{"formula": "silylation channel of the gas-phase WCl₅ + SiH₄ reaction leading to W(SiH₃)Cl₄ + HCl", "xc": "transition-state theory with Eckart tunneling on PW6B95-D3(BJ)//ωB97X-D3(BJ)", "remark": "not checked against measurements; strong spin-orbit coupling is left out", "log10 of the rate constant in cm³ molecule⁻¹ s⁻¹ (100 °C, high-pressure limit)": -27.9, "log10 of the rate constant in cm³ molecule⁻¹ s⁻¹ (200 °C, high-pressure limit)": -24.7, "log10 of the rate constant in cm³ molecule⁻¹ s⁻¹ (300 °C, high-pressure limit)": -22.5, "log10 of the rate constant in cm³ molecule⁻¹ s⁻¹ (400 °C, high-pressure limit)": -21.0}
{"formula": "silylation channel of the gas-phase TiBr₄ + Si₂H₆ reaction leading to Ti(SiH₃)Br₃ + SiH₃Br", "xc": "transition-state theory with Eckart tunneling on ωB97M-V//ωB97X-D3(BJ)", "remark": "not checked against measurements", "log10 of the rate constant in cm³ molecule⁻¹ s⁻¹ (100 °C, high-pressure limit)": -37.2, "log10 of the rate constant in cm³ molecule⁻¹ s⁻¹ (200 °C, high-pressure limit)": -32.3, "log10 of the rate constant in cm³ molecule⁻¹ s⁻¹ (300 °C, high-pressure limit)": -29.1, "log10 of the rate constant in cm³ molecule⁻¹ s⁻¹ (400 °C, high-pressure limit)": -26.8}